Crystal & Case & Method & Remark & Result \\
\hline
hydroxylated monoclinic HfO2(-111), with 2.3 terminal OH and 2.3 bridging OH per nm² & band of the bend of OH bonded to two Hf (the highest in wavenumber of 3 such; 2 modes per cell) at the reacting site before the step O-H* + HfCp2Cl2 → O-Hf(C5H5)2Cl* + HCl, 1.3 nm² cell & rev-vdW-DF2 & such values missed their lab check in r2SCAN+rVV10; other bonds also changed, which the equation doesn't show & harmonic wavenumber (intensity-weighted mean) 809 cm-1 \\
OH-terminated α-cristobalite SiO2(101) with 4.9 single Si-OH groups per nm² & band of the bend of OH bonded to Si (mixed with the Si-O stretch of OH bonded to Si; motion of the slab's own bonds; the lower in wavenumber of 2 such; one mode per cell) at the reacting site before the step O-SiMe3* + AlCl3 → O-AlCl2* + SiMe3Cl (earlier: SiMe3(NMe2) binds at O-H and loses NMe2 as HNMe2), slab model with a cell area of 1.6 nm² & rev-vdW-DF2 & not checked against measurements & infrared intensity (per cell, field normal to the surface) 0.1 km/mol \\